{"compound": "α-cristobalite SiO2(101) slab terminated with Cl at an areal density of 4.9 nm⁻²", "system": "etch step (*O)2SiCl2 + Cl2(g) → (*O)SiCl3 + *OCl (Cl2 breaking the Si-O back bond; once the site has reacted with 1 HCl), 1.63 nm² slab model", "method": "HSE06-D3(BJ)//r²SCAN+rVV10 with a CCSD(T) cluster correction", "remark": "not checked against measurements", "adsorption energy before reaction (negative if bound) [eV]": -0.27, "reaction energy (from the separated reactants to the product) [eV]": 1.37}